Calculated properties

formula	space group	system	method	remark	result
wurtzite gallium nitride	P6_3mc, #186	calcium–cadmium complex (Ca_{Ga}–Cd_{Ga}), charge -1, spin 1/2, about Cs symmetry, nucleus: Ga with 4 N at 1.90 to 1.96 Å, 3.55 Å from the atom with the most spin, mean of 2 alike	DD-PBE0 on HSE06 geometries	-	⁶⁹Ga quadrupolar coupling constant CQ -12.0 MHz; integrated spin magnetization in the atom's Voronoi volume -0.002 electrons
wurtzite ZnO, clean (10-10) surface	-	ordered monolayer of the sulfonic acid C18H38O3S (R-SO3H → RSO3* + H*, R = octadecyl, H* on a surface anion), surface density 2.98 molecules per nm², 1 in each cell	r2SCAN+rVV10 on rev-vdW-DF2 geometries	this kind of calculation missed its lab check; such changes were mostly too negative	work function shift relative to the uncoated surface, from the vacuum potential step in the absence of band bending 0.10 eV
cubic scandium oxide	Ia-3, #206	interstitial gallium diffusion, path: the lowest for long-range travel, charge +3	hybrid DFT (HSE06)	not checked against measurements	migration barrier Em 1.49 eV; volume of migration, defined as +∂Em/∂p 6.4 Å^3; strain derivative of the migration barrier for biaxial strain in the (001) plane (tensile positive), minimum over orientations -141 meV/%; biaxial strain sensitivity of the activation energy for migration, (001) plane, tension positive, signed maximum over orientations -45 meV/%; (∂Em/∂ε)_min over orientations, uniaxial stress along [110], tension positive -106 meV/%; (∂Em/∂ε)_max over orientations, uniaxial stress along [110], tension positive 48 meV/%
hydroxylated α-cristobalite SiO2(101) surface with a single-silanol density of 4.9 OH/nm²	-	etch step (*O)3Si(OH) + HF(g) + NH3(g) → (*O)3SiF + H2O(g) + NH3(g) (HF replacing OH, with NH3 as the proton's relay), 1.63 nm² surface cell	ωB97M-V//r2SCAN+rVV10 with a CCSD(T) cluster correction	not checked against measurements; a proton is already shared or passed in the adsorbed state; other bonds change too	co-adsorption energy of both molecules before reaction (negative if bound) -1.47 eV
cubic iridium	Fm-3m, #225	brittle cleavage on a (100) plane containing an interstitial hydrogen layer, H coverage of the plane 13.54 atoms nm⁻² or 1 per primitive 1×1 cell, no net cell charge, cleavage through a 1.92 Å interlayer gap	RPBE on rescaled r2SCAN geometries	-	segregation energy per H atom from the bulk to the relaxed fracture surface (negative for an embrittler) -1.73 eV; change in relaxed work of separation ΔW_sep/W_sep,0 relative to the pure crystal -68.8 %
the reaction Al(N(CH3)2)2I* → Al(N(CH3)2)2* + I* on Al-terminated D023-ZrAl3(110)	-	-	r2SCAN+rVV10//rev-vdW-DF2	the same calculation in rev-vdW-DF2 missed its lab check	activation energy from the adsorbed reactant 0.36 eV; apparent activation energy relative to the gas-phase reactant -2.91 eV
single Ir-for-Ta substitution 3.3 Å under the terminating Si plane of TaSi2(10-12)	-	-	r2SCAN+rVV10 on rescaled rev-vdW-DF2 geometries	the same calculation in rev-vdW-DF2 missed its lab check on pure metals	E_f(Ir_Ta) with respect to solid Ir and Ta 0.77 eV; solute segregation energy (zero at the corresponding site 4.2 Å deep, negative where this site is more stable) -0.40 eV
amorphous In-Ga mixed oxide with a molar In-to-Ga ratio of 1:5	-	O atom (bonded to 3 Ga; 2.61 Å from the defect) at interstitial H (charge +1; as a hydroxyl; nearest metals Ga at 2.3 Å, In at 2.6 Å, Ga at 2.7 Å, In at 2.9 Å and In at 2.9 Å)	DFT (r2SCAN)	such values missed their lab check; a learned potential made the glass	C_Q(¹⁷O) 6.71 MHz; asymmetry parameter of the nuclear quadrupole interaction 0.23
aqueous-phase hydrolysis of the Si-C linkage by H3O⁺ in the Si(OH)3-CH3 cluster representing a low-κ organosilicate dielectric	-	no further explicit waters, etchant at 1 mol/L, direct path with no adduct	LC-ωPBE-D3(BJ)/SMD//B3LYP-D4	this method missed its lab check; with so few waters the separated reactants lie too high, so the etchant seems too reactive	Gibbs energy at 25 °C of the hydrogen-transfer transition state TS1 with respect to the infinitely separated reactants 118.4 kJ mol⁻¹; ΔG of the pre-cleavage intermediate measured from the separated reactants at 25 °C 104.1 kJ mol⁻¹; Gibbs energy of the second transition state relative to the separated reactants (Si-O forms and Si-C breaks, 25 °C) 120.4 kJ/mol; ΔG of the product complex vs. separated reactants (25 °C) -36.9 kJ mol⁻¹
pre-reaction complex for the gas-phase abstraction reaction RuCl2(CO)3 + CH3 → RuCl(CO)3 + CH3Cl	-	calculated as a doublet	r2SCAN-D4//ωB97X-D3(BJ)	not checked against measurements	ΔH(298 K) relative to separated reactants -50.2 kJ mol⁻¹
hydroxylated (-111) surface of monoclinic HfO2 with 2.3 terminal OH/nm² and 2.3 bridging OH/nm²	-	band of the O-H stretch of hydrogen-bonded OH bonded to two Hf (one mode per cell) at the reacting site before the step O-H* + Ru(EtCp)(dmpd) → O-Ru(EtCp)* + Hdmpd (dmpd = 2,4-dimethylpentadienyl), cell area 1.3 nm²	rev-vdW-DF2	not checked against measurements	surface-normal component of the infrared intensity per cell 38 km/mol
amorphous In-Ga-Zn-O (In:Ga:Zn = 1:1:2)	-	O atom (bonded to 1 In, 1 Ga and 1 Zn; 2.72 Å from the defect) at an O vacancy holding one H (charge -1; as H on metal; the missing O was bonded to 1 Ga and 2 Zn; nearest metals Zn at 1.6 Å, Ga at 1.7 Å, Zn at 2.1 Å, Zn at 3.2 Å and Ga at 3.3 Å)	DFT (r2SCAN)	such values missed their lab check; a learned potential made the glass; it may ionize in a larger cell; metals trap two of the electrons, and in HSE06 such forms are almost never as stable as charge +1	C_Q(¹⁷O) 5.79 MHz; asymmetry parameter of the nuclear quadrupole interaction 0.74